Formula & Case & Functional & Remark & Result \\
\hline
gaseous RhCl & name: rhodium monochloride & ωB97M-V//ωB97X-D3(BJ) & not checked against measurements & ionisation energy (vertical) 9.14 eV; adiabatic ionization energy (AIE) 9.02 eV \\
gaseous Mn(OAc) & name: (acetato)manganese & r²SCAN-D4//ωB97X-D3(BJ) & not checked against measurements & ionisation energy (vertical) 7.38 eV; adiabatic ionization energy (AIE) 7.12 eV; vertical EA 0.55 eV; EA (adiabatic) 0.52 eV; negative-ion vertical detachment energy 0.95 eV \\
gaseous SiCl(OMe)2 & name: chlorodimethoxosilicon & PBE0-D3(BJ)//ωB97X-D3(BJ) & not checked against measurements & ionisation energy (vertical) 8.21 eV; adiabatic ionization energy (AIE) 6.77 eV; vertical EA 0.87 eV; EA (adiabatic) 1.91 eV; negative-ion vertical detachment energy 2.85 eV \\
gaseous AlH3(AsH3) & name: (arsine)trihydridoaluminium & PBE0-D3(BJ)//ωB97X-D3(BJ) & not checked against measurements & ionisation energy (vertical) 10.07 eV; adiabatic ionization energy (AIE) 8.94 eV; electron affinity (adiabatic, anion in loosely held pieces) 0.64 eV; vertical detachment energy of the anion (weakly bound fragments) 2.85 eV \\
gaseous TiCl3(NC4H8) & name: trichloro(pyrrolidino)titanium & B2GP-PLYP-D3(BJ)//ωB97X-D3(BJ) & not checked against measurements & ionisation energy (vertical) 9.17 eV; vertical EA 1.23 eV; EA (adiabatic) 1.81 eV; negative-ion vertical detachment energy 2.21 eV \\
gaseous ScF2 & name: scandium difluoride & B2GP-PLYP-D3(BJ)//ωB97X-D3(BJ) & not checked against measurements & ionisation energy (vertical) 7.18 eV; vertical EA 1.11 eV; EA (adiabatic) 1.13 eV; negative-ion vertical detachment energy 1.19 eV \\
gaseous TeH(CF3) & name: hydrido(trifluoromethyl)tellurium & B2GP-PLYP-D3(BJ)//ωB97X-D3(BJ) & not checked against measurements & ionisation energy (vertical) 9.34 eV; adiabatic ionization energy (AIE) 9.18 eV; EA (adiabatic) 0.66 eV; negative-ion vertical detachment energy 1.85 eV \\
gaseous SiHFClI & name: chlorofluoroiodosilane & r²SCAN-D4//ωB97X-D3(BJ) & this method's mean absolute error is over its lab check's limit & ionisation energy (vertical) 10.09 eV \\
gaseous BCl3(NCMe) & name: (acetonitrile)trichloroboron & B2GP-PLYP-D3(BJ)//ωB97X-D3(BJ) & not checked against measurements & ionisation energy (vertical) 9.98 eV; adiabatic ionization energy (AIE) 9.56 eV; EA (adiabatic) 1.24 eV; negative-ion vertical detachment energy 2.92 eV \\
gaseous GeFCl & name: chlorofluorogermylene & PBE0-D3(BJ)//ωB97X-D3(BJ) & - & ionisation energy (vertical) 10.90 eV \\
gaseous ScH3 & name: scandium trihydride & PBE0-D3(BJ)//ωB97X-D3(BJ) & not checked against measurements & ionisation energy (vertical) 9.81 eV; adiabatic IP (cation undergoes rearrangement) 7.20 eV; vertical EA 0.71 eV; EA (adiabatic) 0.94 eV; negative-ion vertical detachment energy 1.12 eV \\
gaseous Ni(CO)(N2) & name: carbonyl(dinitrogen)nickel & CCSD(T)//ωB97X-D3(BJ) & not checked against measurements; a large triples correction & ionisation energy (vertical) 7.83 eV; adiabatic ionization energy (AIE) 7.70 eV \\
gaseous TiCl4(OH2) & name: aquatetrachlorotitanium & PBE0-D3(BJ)//ωB97X-D3(BJ) & not checked against measurements & ionisation energy (vertical) 10.76 eV; adiabatic ionization energy (AIE) 9.89 eV; vertical EA 2.22 eV; EA (adiabatic) 2.83 eV; negative-ion vertical detachment energy 3.33 eV \\
gaseous IrO(OH) & name: hydroxooxoiridium & PBE0-D3(BJ)//ωB97X-D3(BJ) & not checked against measurements & ionisation energy (vertical) 9.66 eV; adiabatic ionization energy (AIE) 9.62 eV; vertical EA 1.35 eV; EA (adiabatic) 1.95 eV; negative-ion vertical detachment energy 2.35 eV \\
gaseous Ag(Me-amd) & name: (N,N'-dimethylacetamidinato)silver & PBE0-D3(BJ)//ωB97X-D3(BJ) & not checked against measurements & ionisation energy (vertical) 6.70 eV; adiabatic ionization energy (AIE) 6.53 eV; vertical EA 0.59 eV; EA_ad (rearranged anion structure) 0.96 eV; vertical detachment energy of the rearranged anion 1.60 eV \\
gaseous Mo(NtBu)2Br & name: bromobis(tert-butylimido)molybdenum & r²SCAN-D4//ωB97X-D3(BJ) & not checked against measurements & ionisation energy (vertical) 7.55 eV; adiabatic ionization energy (AIE) 7.10 eV; vertical EA 1.26 eV; EA (adiabatic) 1.52 eV; negative-ion vertical detachment energy 1.51 eV \\